Calculated properties

Compound	System	Method	Remark	Result
a shorted capacitor of tetragonal (P4mm) PbZr0.5Ti0.5O3 (001) between Ag(001) electrodes	17 cation planes thick, ending in PbO, ordered alloy, fcc Ag strained to fit the film, single domain	PBEsol on r2SCAN+rVV10 geometries	the same calculation in HSE06 missed its lab check; an interface reacted	electron barrier (interface that the polarization points away from) 1.33 eV; electron barrier (interface that the polarization points toward) 0.98 eV; hole barrier (interface that the polarization points away from) 1.06 eV; hole barrier (interface that the polarization points toward) 1.41 eV
the reaction MoO2Br2* → MoO2Br* + Br* on Mo(110) precovered with 7.1 NH per nm²	1.12 nm² cell	rev-vdW-DF2	this method missed its lab check on clean surfaces' barriers; the layer rearranges into a higher form than its reference, and a lower one may exist; the layer has a lower arrangement that the search missed; the search may have missed a lower arrangement of the layer	activation barrier from the adsorbed reactant 0.57 eV